First-principles data

At the HSE06-D3(BJ)//r2SCAN+rVV10 level, (cyclopentadienyl)tris(dimethylamido)hafnium adsorbed on a full inhibitor layer of butylamine (bound by BuNH2 → C4H11N*; 1.7 per nm²), less one molecule per cell, on amorphous Si3N4 with 4.3 NH2 and 4.3 NH per nm² (1.16 nm² cell) (remark: not checked against measurements; one patch of a glass that a learned potential made; the slab has a lower form) shows a molecular adsorption energy, E(surface + molecule) − E(surface) − E(molecule) of -1.27 eV.

At the r2SCAN on r2SCAN+rVV10 geometries level, a C atom (in C6H16NSi; bonded to 3 H and C; one of 4 alike) of reacted SiH3(NiPr2) (split into C6H16NSi (on Ga and O) and H (on Zn)) on pristine am-InGaZnO₄ surface (coverage 0.86 per nm²) (remark: one small patch, and a learned potential made the glass; other products may be lower) shows a ground-state QTAIM charge of C of 0.01 e, a Bader atomic charge q(C) in the core-hole final state, hole charge counted of -1.10 e, a core-hole-induced increase in the adsorbate's Bader electron count (overestimates CT) of 0.13 and a full span of initial-state C 1s XPS shifts within the set of like atoms (highest − lowest) of 0.41 eV.

According to binary-encounter-Bethe (BEB) theory on Hartree-Fock orbitals with an ωB97M-V threshold, gaseous VO(OMe)3 (name: trimethoxooxovanadium) (remark: not checked against measurements; Hartree-Fock's electronic state may differ from DFT's) has a Maxwellian EII rate coefficient at kT_e = 2 eV of 1.7e-16 m³/s, a Maxwellian EII rate coefficient at kT_e = 3 eV of 1.7e-15 m³/s, a Maxwellian EII rate coefficient at kT_e = 5 eV of 1.4e-14 m³/s and a Maxwellian EII rate coefficient at kT_e = 10 eV of 9e-14 m³/s.

According to PBE0-D4//rev-vdW-DF2, solid Mo(C4H7)(C5H5)(CO)2 (C4H7 has SMILES C=C([CH2-])C) (molecular crystal, space group P21/c, 4 formula units per primitive cell, hypothetical packing copied from the Cr analogue) (remark: the same calculation in rev-vdW-DF2 missed its lab check on differences between like compounds) has an electronic energy change on sublimation (no vibrational terms) of 91.8 kJ/mol, a sublimation enthalpy at 298 K, estimated as the static lattice energy magnitude minus 2RT of 86.8 kJ/mol and a D4 London dispersion contribution to the sublimation energy (no vibrations) of 86.3 kJ/mol.

According to transition-state theory on r2SCAN+rVV10, the reaction BuSH → SBu* + H* (by S-H scission; BuSH = butanethiol) on clean Rh(111) surface (0.99 nm² cell, gas at 10 Pa) (remark: this method missed its lab check on sticking probabilities; r2SCAN+rVV10's magnetism here may be an artefact) has an Arrhenius activation energy at 250 °C, relative to the adsorbed state of 0.10 eV, a log10 of the attempt frequency for reaction from the adsorbed state in s⁻¹ at 250 °C of 12.6, a log10[k(250 °C)/s⁻¹] for the adsorbed precursor state reacting of 11.6, a log10 of the backward rate constant (s⁻¹) at 250 °C of -0.3 and a log10 of the reaction probability at 250 °C of 0.0.

According to DD-RSH-CAM + a hydrogenic model with r2SCAN's band mass, a substitutional tin impurity at the indium site (SnIn) in wurtzite indium nitride (#186) (remark: an unsure finite-size correction; this method missed its lab check) has a (1+/0) defect level above the top of the valence band of 0.68 eV and a (1+/0) defect level below the bottom of the conduction band of 0.00 eV.

At the ωB97M-V//r2SCAN+rVV10 level, the etch step (*NH)2(*O)SiF + H2O(g) → (*NH)(*O)SiF(OH) + *NH2 (H2O breaking the Si-N back bond; NH in place of two of the site's O neighbours) on α-cristobalite SiO2(101) with 4.9 single silanols per nm² (1.63 nm² cell) (remark: not checked against measurements) shows an adsorption energy before reaction (negative if bound) of -0.60 eV and a ΔE from the separated reactants to the product of -0.05 eV.

According to rev-vdW-DF2, the reaction Nb(Cp)* → Nb(cyclo[CCHCHCHCH])* + H* on Si-terminated NbSi2(10-12) (remark: this method missed its lab check; the barrier may be too low, as DFT didn't follow the whole path) has a reaction barrier measured from the adsorbed reactant of 1.55 eV.

According to r2SCAN+rVV10, La-doped wurtzite GaN with La on 33.3% of cation sites ((0001) film at +2% biaxial strain, one quasi-random Ga32La16N48 cell) has a crystallographic density of 6.178 g/cm3, an effective polar phonon wavenumber perpendicular to c of 353 cm⁻¹ and a c-axis effective polar phonon wavenumber of 318 cm⁻¹.

At the ωB97M-V/C-PCM//B3LYP-D4 level, the aqueous cleavage of the Ga-Sb bond of Ga(OH)2(H2O)-SbH2 (a cluster model of GaSb) by HCl (3 further explicit waters, etchant at 1 mol/L, its parts already together, a path on which the metal first binds the new group) (remark: this method missed its lab check; includes the metal's uptake of water; the metal may hold too few waters) shows a relative Gibbs energy of the pre-reactive complex (25 °C, separated reactants as zero) of -34.9 kJ/mol, an activation free energy from the separated reactants to the first transition state (Ga–Cl bond formation) at 25 °C of -32.3 kJ/mol, a G_rel of the 1st intermediate (intact bond, new metal-bound group other than H2O, T = 25 °C, referenced to separated reactants) of -65.5 kJ/mol, a Gibbs free energy of TS2 (2 H transfers) relative to the separated reactants at 25 °C of 48.4 kJ/mol, a second-intermediate free energy referenced to the free reactants (bond not yet broken, entering group other than water bonded to the metal, 25 °C) of 28.5 kJ/mol and a Gibbs energy of the third transition state relative to the separated reactants (Ga-O forms and Ga-Sb breaks, 25 °C) of 27.7 kJ/mol.

According to r2SCAN + transition-state theory with a kT/h prefactor, a Si DB (back bonds: 2 Ge, 1 O) near the HfO₂/SiO₂/Si₀.₇₅Ge₀.₂₅(001) interface (Si₀.₇₅Ge₀.₂₅ pseudomorphic to Si) (0.4 Å into the Si0.75Ge0.25 from interface 4, the lower (001) face of Si0.75Ge0.25 against SiO2, total charge 0, reaction: Si• + HCl → Si-Cl + H) (remark: one path at one site in one model; the released atom ends up bonded, not free; not checked against measurements) has a log10(k_forward [s⁻¹]), ZPE included, at 125 °C of 3.7 and a log10(k_forward [s⁻¹]), ZPE included, at 400 °C of 7.7.

According to B2GP-PLYP-D3(BJ)//ωB97X-D3(BJ), ZrCl(NH₂)⁺ formation from gas-phase ZrCl₂(NH₂) (e⁻ + ZrCl₂(NH₂) → ZrCl(NH₂)⁺ + Cl + 2e⁻) (remark: not checked against measurements) has a reaction threshold energy from thermochemistry at 0 K of 12.00 eV.

According to r2SCAN+rVV10//rev-vdW-DF2, the reaction MoO2(acac)2* → MoO2(acac)* + acac* on Mo(321) (acac: acetylacetonate) (remark: this method puts whole depositions too far uphill) has a reaction energy for separately adsorbed reactants and products of -2.52 eV.

According to RPBE-D3//r2SCAN+rVV10, NH2 adsorbed on Si(110), with one H on each top Si atom (coverage 0.80 per nm², reacted: NH3 (with H from the surface, on Si)) (remark: not checked against measurements; electrons probably enter the slab's conduction band, so it's sensitive to the cell and method; other products may be lower) has a ΔE_ads, reactive, from the gas phase (exothermic < 0) of -1.61 eV.

According to PBE0-D3(BJ)//ωB97X-D3(BJ), O atom loss from gaseous ReO₃Cl to form ReO₂Cl (remark: not checked against measurements) has a ΔE_diss(0 K) of 5.94 eV.

At the LAK ΔSCF on r2SCAN geometries level, a hydroxyl's O at interstitial H (charge +1) in amorphous ternary oxide containing indium and zinc in a mole ratio of 2 to 1 (remark: a learned potential made the glass; without the cell's charged background, about 0.2 eV higher per unit of positive charge; some sites include a lasting rearrangement of the glass) shows a mean O 1s core-level binding-energy shift over 8 sites (relative to the O mean in the defect-free film) of 1.67 eV, an O 1s binding energy minus its mean over O atoms in the defect-free film, lowest of 8 sites of 1.10 eV and an O 1s core-level shift (CLS) from the mean O 1s BE of the defect-free film, maximum across 8 sites of 2.41 eV.